Computed values

Calculations on a (0001) slab of AlCu$_{8}$Si$_{2}$ in P-3m1 with r2SCAN yield an E$_{vac}$ − E$_{F}$ of 4.19 eV.
Calculations on a (10-14) slab of Zr$_{2}$CN in R-3m with r2SCAN+rVV10 yield an E$_{vac}$ − E$_{F}$ of 2.83 eV.
Calculations on a (0 0 1) slab of Pd$_{2}$Mg in Pnma with r2SCAN yield an E$_{vac}$ − E$_{F}$ of 4.08 eV.
With r2SCAN+rVV10, we obtain for the (10-11) surface of SrHg2 in P6/mmm an E$_{vac}$ − E$_{F}$ of 2.98 eV.